Task: estimate the HSE06, on the structure from r2SCAN+U, of the electrons alone, at long wavelengths result for TiV3O9 (titanium vanadium oxide) [Cc, no. 9].
Answer: birefringence magnitude 0.072 and index of refraction (n) 2.156

Q: What does r2SCAN+rVV10 give for CuCd2GaTe4 (copper cadmium gallium telluride) [I-4, no. 82]?
A: The density ρ is 5.90 g cm⁻³, the formation energy with respect to competing phases is 12 meV atom⁻¹ and the E_coh per atom is 2.87 eV atom⁻¹.

Task: estimate the r2SCAN result for the V-Pd compound V7Pd [I4/mmm, no. 139].
Answer: r2SCAN resistivity of a square wire of width 8 nm at 300 K, including any spin-orbit correction 33.3 μΩ·cm, electron Drude lifetime τ_D at T = 300 K from r2SCAN, with spin–orbit correction if any 10.0 fs, electrical resistivity due to phonon scattering at 77 K in the Ziman approximation, using r2SCAN with any correction for spin-orbit interaction 2.67 μΩ·cm, ħω_p (r2SCAN, incl. any SOC correction) 4.37 eV, phonon-limited TCR at 300 K (r2SCAN, including any SOC correction) 0.388 % per K and r2SCAN electrical resistivity anisotropy ratio (max/min, including any SOC correction) 1.48

Task: estimate the HSE06, with r2SCAN's spin-orbit correction result for La3YO6 (lanthanum yttrium oxide) [R-3, no. 148] (wavelength: 850, thickness: 1000, diameter: 20, bias: 1, gap: HSE06, bands: hse06).
Answer: computed band gap energy E_g of the photodiode material 5.37 eV

Q: What does r2SCAN+U give for RaMn2O(AsO4)2 [C2, no. 5]?
A: The formation enthalpy is -1.98 eV atom⁻¹.

Task: estimate the r2SCAN result for tetradymite-type Sb2Te2S [R-3m, no. 166].
Answer: formation enthalpy -0.18 eV atom⁻¹

Task: estimate the Boltzmann equation in r2SCAN+rVV10 result for AgZnGaTe3 (silver zinc gallium telluride) [Cm, no. 8].
Answer: r2SCAN BTE coherent share of κ_lat at 300 K 2.15 %, maximum-to-minimum directional phonon thermal conductivity ratio at 300 K from vdW-corrected r²SCAN 1.36, lattice thermal conductivity along the least conductive direction at 300 K (dispersion-corrected r2SCAN) 2.55 W/m·K, mean fractional phonon linewidth ⟨Γ/ω⟩ at T = 300 K from vdW-corrected r²SCAN 2.2 % and average lattice thermal conductivity at 300 K from the Boltzmann transport equation with r2SCAN 2.94 W/m·K

Q: What does first-order quasi-harmonic phonons in HSE06 (with r2SCAN's k-mesh correction) give for orthorhombic Ca2Si [Pnma]?
A: The HSE06 volume at 300 K including vibrational effects is 28.16 Å³ per atom and the degree of cancellation of the positive part of the thermal expansion by negative-γ phonon modes at 300 K with the HSE06 hybrid functional is 3 %.

Task: estimate the r2SCAN+rVV10 result for NbSe2I2 [C2/m].
Answer: largest principal value of the r2SCAN BTE lattice thermal conductivity tensor at 300 K 4.11 W/m·K

Task: estimate the r2SCAN result for Na2CN2 (disodium cyanamide) [C2/m, no. 12].
Answer: ω_max(Γ) without LO-TO splitting 2052 1/cm, position of the strongest Raman peak between 700 and 1400 cm⁻¹ 1288 1/cm, Raman efficiency of the most intense line between 700 and 1400 cm⁻¹ 83.0 10⁻⁹ per cm and steradian, peak area of the strongest Raman mode in the 700–1400 cm⁻¹ region normalized to the area of the entire spectrum 25 % and total Raman scattering efficiency in the 700–1400 cm⁻¹ range (excluding LO modes) 83.0 10⁻⁹ per cm and steradian

Q: What does HSE06 give for TlTeI3 [P1]?
A: The computed direct gap E_g^dir is 2.39 eV, the density ρ is 5.13 g cm⁻³ and the formation energy with respect to competing phases is 32 meV atom⁻¹.

Q: What does r2SCAN give for filled skutterudite CeRu4As12?
A: The density ρ is 7.73 g cm⁻³, the formation energy with respect to competing phases is -23 meV atom⁻¹, the E_coh per atom is 4.29 eV atom⁻¹ and the N(E_F) is 0.05 per eV per atom.

Q: What does r2SCAN+rVV10 give for the (11-23) surface of Ta4Nb4Ru [R3]?
A: The surface formation energy is 2.81 J m⁻².

Q: What does G0W0@r2SCAN (with r2SCAN's spin-orbit coupling added) give for orthorhombic barium disilicide?
A: The computed G0W0+SOC direct band gap is 1.57 eV and the computed minimum direct gap minus fundamental gap from G0W0 with spin-orbit coupling is 0.13 eV.

Task: estimate the HSE06 result for Zn4SeS3 [R3m].
Answer: magnetic moment per atom 0.00 Bohr magnetons per atom

Q: What does Boltzmann equation in the hybrid HSE06 give for CuGeAsS [R3m]?
A: The relative coherence contribution to the lattice thermal conductivity at 300 K (BTE, HSE06) is 0.75 %, the highest-to-lowest directional ratio of lattice thermal conductivity κ_l at 300 K obtained by solving the BTE with HSE06 is 1.39, the smallest principal value of the lattice thermal conductivity tensor at 300 K (HSE06) is 9.37 W/m·K, the average phonon broadening relative to mode frequency at 300 K from the BTE with the HSE06 hybrid functional is 1.42 % and the orientationally averaged κ_ph at T = 300 K from the BTE with HSE06 force constants is 11.78 W/m·K.

Task: estimate the r2SCAN's bands fitted to HSE06's (without spin-orbit coupling) result for Cd4ZnSe5 (cadmium zinc selenide) [R3m, no. 160] (temperature: 600, bands: hse06, doping: 21).
Answer: input band gap at the HSE06 level (below zero for overlapping bands) 1.58 eV

Task: estimate the r2SCAN+U result for K2MnV4O12 (potassium manganese vanadium oxide) [P2_1/c, no. 14] (remark: the magnetic order is undecided).
Answer: largest local moment 4.12 μB, J_s 0.19 T and energy gain of the FM state over the most stable alternative spin configuration 0.0 meV per magnetic atom

Q: What does r2SCAN+rVV10 give for CsAgZrTe3 (cesium silver zirconium telluride) [Cmc2_1, no. 36]?
A: The shear modulus is 15 GPa and the modulus of elasticity is 38 GPa.

Q: What does r2SCAN+rVV10 give for Cu2ZnSiTe2S2 [P1, no. 1]?
A: The bulk modulus B_0 is 72 GPa.

Q: What does r2SCAN give for the Mo-Be compound MoBe [Cmcm, no. 63]?
A: The shear modulus is 167 GPa and the modulus of elasticity is 401 GPa.

Task: estimate the r2SCAN result for Hf4C3O [R-3m].
Answer: bulk modulus B_0 228 GPa

Experimentally, CuBr2 (C2/m) has a formation enthalpy of -139 kJ/mol (298 K).
Task: estimate the r2SCAN+rVV10 result for CuBr2 (copper(II) bromide) [C2/m, no. 12].
Answer: formation enthalpy -0.42 eV atom⁻¹

Q: What does r2SCAN, without spin-orbit coupling, at 300 K give for Ag2SiP2 [I-42d, no. 122]?
A: The m*_DOS,e is 0.36 m_0 and the m*_DOS,h is 0.29 m_0.